Computed values

formula, symmetry, method, remark, result
Zr2IrAl, "P21/m, monoclinic", r²SCAN, "metallic, and in good metals electrons carry most of the heat", bulk over shear modulus 2.93; longitudinal sound speed 4.65 km/s; transverse sound speed 2.25 km/s; mean sound speed 2.53 km/s; Debye temperature 282 K; minimum lattice thermal conductivity 0.71 W/(m K)
YHf, "P-6m2, hexagonal", r²SCAN, -, field gradient Vzz (Y) -1.08 ×10²¹ V/m²; field gradient's asymmetry (Y) 0.00; field gradient Vzz (Hf) 21.8 ×10²¹ V/m²; field gradient's asymmetry (Hf) 0.00; quadrupole coupling size (Hf) 1774 MHz; highest NQR line (Hf) 380 MHz
Cs2LiIn3F12, "R-3m, rhombohedral", r²SCAN, -, formation energy -2.92 eV/atom
Fr5AuPoO2, "P4/mmm, tetragonal", r2SCAN+rVV10 shifted to the HSE06 gap, -, refractive index at 589 nm (across c) 2.11; refractive index at 589 nm (along c) 2.23
NaBaPdF6, C2, r²SCAN, -, volume 16.9 Å³/atom
BaSr2Mg2Ga2, "R-3m, rhombohedral", r²SCAN, -, nearest neighbours (Mg–Ga) 2.88 Å; nearest neighbours (Sr–Ga) 3.29 Å; nearest neighbours (Ba–Mg) 3.73 Å
Cs2CaNiCl6, R-3m, r2SCAN+U+rVV10, -, nearest neighbours (Ni–Cl) 2.41 Å; nearest neighbours (Ca–Cl) 2.66 Å; nearest neighbours (Cs–Cl) 3.61 Å
GeAsP, "C2, monoclinic", r2SCAN+rVV10, -, shear modulus 20.7 GPa; Young's modulus 49.2 GPa; Poisson ratio 0.19; density 3.89 g/cm³; hydrostatic bulk modulus 22.0 GPa; universal anisotropy index 2.8
LaIrGa, P63/mmc, r²SCAN, -, volume 22.3 Å³/atom
La3RhIn3Si2, "P-62m, hexagonal", r²SCAN, -, unscreened plasma energy of free electrons 2.37 eV; least unscreened plasma energy over polarisations 2.05 eV; lowest plasmon 12.97 eV; sunlight absorbed by an opaque piece 48 %; daylight through a 10 nm film 21 %; width of hyperbolic range 0.01 eV
Sc2Cd2C, "R-3m, rhombohedral", r²SCAN, -, mean Bader charge (Sc) 1.59 e; mean Bader charge (Cd) -0.45 e; mean Bader charge (C) -2.26 e
Sc3ZrNi, "C2/m, monoclinic", r²SCAN, -, formation energy -0.14 eV/atom
Sr3Mg2Ga4, "C2/m, monoclinic", r²SCAN, -, reflectance (450 nm) 53 %; reflectance (550 nm) 56 %; reflectance (633 nm) 53 %; reflectance (650 nm) 53 %
Hf2SbSe6, "C2/m, monoclinic", r2SCAN+rVV10, -, states at the Fermi level per eV per atom of its element (Hf 5d) 0.18; states at the Fermi level per eV per atom of its element (Sb 5s) 0.35; states at the Fermi level per eV per atom of its element (Sb 5p) 0.018; states at the Fermi level per eV per atom of its element (Se 4p) 0.20
GaGeF5, "Immm, orthorhombic", HSE06, -, calculated band gap 4.63 eV
CrSn(BO3)2, "P-1, triclinic", r2SCAN+U, -, distance to the next valence band of its spin 1.01 eV
Na4ThW4O16, "I41/a, tetragonal", HSE06, -, calculated least direct gap 6.23 eV; calculated band gap with spin-orbit coupling 6.17 eV; calculated least direct gap with spin-orbit coupling 6.17 eV
CuMg2Co3O8, "R3m, rhombohedral", r2SCAN+U, -, bulk over shear modulus 2.84; longitudinal sound speed 7.42 km/s; transverse sound speed 3.63 km/s; mean sound speed 4.08 km/s; Debye temperature 572 K; minimum lattice thermal conductivity 1.8 W/(m K)
W2RhB2, "Immm, orthorhombic", r²SCAN, -, states at Fermi level with spin-orbit coupling 0.35 per eV per atom; cohesive energy with spin-orbit coupling 6.91 eV/atom
ScMn3Rh4, "Im-3m, cubic", r²SCAN, -, field gradient Vzz (Sc) 0.00 ×10²¹ V/m²; field gradient Vzz (Mn) 0.65 ×10²¹ V/m²; field gradient's asymmetry (Mn) 0.00; quadrupole coupling size (Mn) 5.16 MHz; highest NQR line (Mn) 1.55 MHz; field gradient Vzz (Rh) 5.16 ×10²¹ V/m²
IrZn3, "I4/mmm, tetragonal", r²SCAN, -, colour CIELAB (L*) 71; colour CIELAB (a*) 2; colour CIELAB (b*) 1; colour CIELAB (C*) 2
Ca2MgNpO6, P21/c, r²SCAN, -, electron effective mass 16.00 m_e
YAlSe3, "Pm, monoclinic", HSE06, -, calculated band gap 2.39 eV
NaCm(CO3)2, "Pmc21, orthorhombic", r²SCAN, -, largest spin moment within a sphere 6.54 μB; best other order less best altermagnet -0.6 meV per magnetic atom